PBEsol+DMFT at 600 K with a fixed double counting, paramagnetic predicts that Co3 Ru1 in P6$_{3}$/mmc (double counting: fixed, bands: pbesol, kelvin: 600) has a DMFT bandgap E$_{g}$ in the PM phase of 0.0 eV, a correlation-induced mass enhancement calculated with DMFT of 1.79, a γ$_{DMFT}$ per f.u. of 44.9 mJ/(mol K²), a DMFT long-time local moment along one axis in the paramagnetic state, maximum over sites of 0.56 μB and a maximum instantaneous local moment along a single axis (DMFT) of 1.59 μB.
r2SCAN+DMFT at 600 K with a fixed double counting, paramagnetic predicts that Co4 Hf3 In3 Pd2 in I4/mmm (double counting: fixed, bands: r2scan, kelvin: 600) has a DMFT bandgap E$_{g}$ in the PM phase of 0.0 eV, a DMFT long-time local moment along one axis in the paramagnetic state, maximum over sites of 0.50 μB and a maximum instantaneous local moment along a single axis (DMFT) of 1.46 μB.
PBEsol+DMFT at 600 K with a fixed double counting, paramagnetic predicts that Fe2 Sb1 Ti1 in Fm$\bar{3}$m (double counting: fixed, bands: pbesol, kelvin: 600) has a DMFT bandgap E$_{g}$ in the PM phase of 0.0 eV, a correlation-induced mass enhancement calculated with DMFT of 2.57, a γ$_{DMFT}$ per f.u. of 54.4 mJ/(mol K²), a DMFT long-time local moment along one axis in the paramagnetic state, maximum over sites of 0.79 μB and a maximum instantaneous local moment along a single axis (DMFT) of 1.80 μB.
PBEsol+DMFT at 600 K with a fixed double counting, paramagnetic predicts that Fe8 Si1 in R$\bar{3}$ (double counting: fixed, bands: pbesol, kelvin: 600) has a DMFT bandgap E$_{g}$ in the PM phase of 0.0 eV, a DMFT long-time local moment along one axis in the paramagnetic state, maximum over sites of 1.76 μB and a maximum instantaneous local moment along a single axis (DMFT) of 2.32 μB.